In2AlGaO6 [Cm] by GGA-PBE => mean Ga–neighbor distance (4 nearest neighbors) 1.913 Å, mean Al–neighbor distance (4 nearest neighbors) 1.936 Å
In₅GaAl₂N₈ [Pm] by GGA-PBE => mean Ga–neighbor distance (4 nearest neighbors) 2.000 Å, mean In–neighbor distance (4 nearest neighbors) 2.168 Å
Ga4PSb3 [Cm] by GGA-PBEsol => mean Ga–neighbor distance (4 nearest neighbors) 2.577 Å
InGaN2 [Cm] by GGA-PBE => mean Ga–neighbor distance (4 nearest neighbors) 1.999 Å
AlGaBP₃ [Pm] by GGA-PBE => mean Ga–neighbor distance (4 nearest neighbors) 2.348 Å, mean Al–neighbor distance (4 nearest neighbors) 2.338 Å
In2GaAsP2 [Cc] by GGA-PBEsol => mean Ga–neighbor distance (4 nearest neighbors) 2.386 Å, mean In–neighbor distance (4 nearest neighbors) 2.576 Å
ScIn₂Al₂GaN₆ [Cm] by GGA-PBE => mean Ga–neighbor distance (4 nearest neighbors) 2.017 Å, mean Al–neighbor distance (4 nearest neighbors) 1.935 Å
InGa₅Al₂As₈ [Pm] by GGA-PBEsol => mean Ga–neighbor distance (4 nearest neighbors) 2.465 Å, mean In–neighbor distance (4 nearest neighbors) 2.584 Å